Computed values

- ScSe (P6_3/mmc, No. 194): r2SCAN elastic Debye temperature 390.9 K